Calculations on Ta2NbC3 [I4/mmm] with SevenNet-0 (machine-learned potential) yield a volume of 11.3 A^3/atom.